formula & space group & case & functional & remark & result \\
\hline
initially bare InP(110), after adsorbing 2.7 N per nm² & - & 1.47 nm² cell & r2SCAN+rVV10 & a rebuilt layer, which a real surface needn't reach & mean Bader charge (added N bonded to 2 In and 1 P, with at least one of those over 0.6 Å above it) -1.84 e; mean N-In bond length (added N bonded to 2 In and 1 P, with at least one of those over 0.6 Å above it) 2.205 Å; mean N-P bond length (added N bonded to 2 In and 1 P, with at least one of those over 0.6 Å above it) 1.582 Å \\
a-Ga-Zn-O (cation ratio Ga:Zn = 1:5) & - & Zn atom (bonded to 4 O; 3.00 Å from the defect) at an O vacancy (charge 0; the missing O was bonded to 2 Ga and 1 Zn; nearest metals Ga at 1.5 Å, Ga at 1.5 Å, Zn at 2.1 Å, Zn at 3.0 Å and Zn at 3.4 Å) & HSE06 on r2SCAN geometries & such values missed their lab check; a learned potential made the glass & nuclear quadrupole coupling constant C_Q of ⁶⁷Zn 46.9 MHz \\
hydroxylated anatase TiO2(001), with 4.7 terminal OH per nm² & - & C atom (in C4H11O3Ti; bonded to 2 H, O and C; one of 2 alike) of the adsorbed product of the step O-Ti(OEt)3* + H2O → O-Ti(OH)(OEt)2* + EtOH (earlier: Ti(OEt)4 monomer binds at O-H and loses OEt as EtOH), coverage 0.78 per nm² & HSE06 ΔSCF on r2SCAN+rVV10 geometries & not checked against measurements; the real surface's full reconstruction is left out; the product may have lower forms & core-level C 1s binding-energy shift (relative to C bonded to 2 H, O and C in gaseous Ti(OEt)4) -0.29 eV \\
titanium at the symmetric [11̄0] tilt boundary Σ3 (112) of fcc rhodium & - & substituting for Rh, 5.65 solute atoms per nm² & r2SCAN meta-GGA & - & nearest-neighbour Ti–Rh spacing (minimum) 2.61 Å; shortest Ti–Ti interatomic distance 2.69 Å; Bader charge of the Ti solute 1.44 e; dilation normal to the GB plane relative to the clean GB 0.03 Å \\
amorphous mixed oxide of indium, gallium and zinc in the atomic proportions 1:3:2 & - & Zn atom (bonded to 4 O; 3.91 Å from the defect) at interstitial H (charge -1; as H on metal; nearest metals In at 1.8 Å, In at 2.3 Å, Ga at 2.4 Å, Ga at 2.7 Å and Ga at 3.1 Å) & r2SCAN meta-GGA & not checked against measurements; a learned potential made the glass; usually not the lowest form at this charge; includes a lasting rearrangement of the glass; without the cell's charged background, about 0.2 eV higher per unit of positive charge; with the core hole its sign may differ & Zn 1s BE shift (initial state only) vs. mean Zn BE of the defect-free film 0.08 eV; ΔEB(Zn 1s, initial state) with respect to the same site in the defect-free cell 0.08 eV \\
reaction Pt(CH3)2(cod)(g) + 11 H2(g) → Pt(s) + 10 CH4(g) & - & cod: 1,5-cyclooctadiene & ωB97M(2) with measured sublimation enthalpies & the same calculation in ωB97M-V missed its lab check & reaction enthalpy at 298 K -9.32 eV \\
alpha-Al₂O₃ & - & missing O atom complexed with substitutional Ca on the Al site, charge 0, spin 1/2, about C1 symmetry, nucleus: Al with 5 O at 1.83 to 1.96 Å, with the most spin & r2SCAN on HSE06 geometries & - & site spin magnetisation (Voronoi-cell integration) 0.266 electrons \\
cubic Y₂O₃ & #206 & missing Y atom, on the Y site with 6 O neighbours at a mean 2.28 Å, net spin 0 μB at charge -1 and 1 μB at charge -2, in a metastable form at charge -2 & r2SCAN meta-GGA & one charge is never the lowest (negative U); one vibration describes it poorly; from an extrapolated curve; such barriers missed their lab check, and real ones can be far lower & electron capture barrier Eb (classical, CCD, initial charge state q = -1) 0.03 eV \\